When BeCu2SiSe2S2 in Amm2 (1 + 1 superlattice) is calculated with DFT-r2SCAN (remark: doubtful: the cells may differ in a second way, such as a distortion that only some of them made, so their differences needn't come from the stated change), the average distance from Se to its 4 nearest neighbors is 2.343 Å and the average distance from S to its 4 nearest neighbors is 2.228 Å.
When HgCu2SbSe2S2 in Fmm2 (1 + 1 superlattice) is calculated with DFT-r2SCAN, the average distance from Se to its 4 nearest neighbors is 2.552 Å.